Simulation summary

crystal, symmetry, functional, calculated bandgap [eV]
BaAg2AlSe4, I-42m, HSE06, 0.00